Simulation summary

| Compound | Symmetry | Functional | Remark | RPA energy released on N₂ uptake [eV per molecule] |
|---|---|---|---|---|
| Ga₄Mg₇ | P6̄m2, hexagonal | the RPA on a reaction (on r2SCAN's orbitals, with some energies from r2SCAN) | from its rivals and with the correction of another form of a product | 4.25 |